{"formula": "hcp Co", "sg": "P63/mmc", "case": "Nb on Co's site", "xc": "PBEsol", "remark": "the same calculation in RPBE missed its lab check", "lowest principal value of the force dipole tensor (positive when it dilates the crystal) [eV]": 8.1, "second-largest principal component of the elastic dipole tensor (positive if the defect expands the lattice) [eV]": 8.4, "maximum eigenvalue of the elastic dipole tensor Pij (positive = expansive) [eV]": 8.4}
{"formula": "anatase TiO2 with 1 Mg for Ti and 2 F for O in 16 formula units", "case": "lowest arrangement found, stress-free, space group C2, the ideal anatase cell's axes a ≤ b, single domain at 0 K and fixed strain", "xc": "PBEsol", "remark": "the same calculation in r2SCAN+rVV10 missed its lab check", "orientationally averaged static dielectric constant": 51.9, "static k-value in the a direction": 65.1, "static relative permittivity along the b axis": 65.1, "c-axis static κ": 25.5}